Calculated properties

r2SCAN+rVV10 gives NbTl2RbSe4 (space group I-42m) (remark: doubtful) an electron effective mass m* of 1.05 m_0.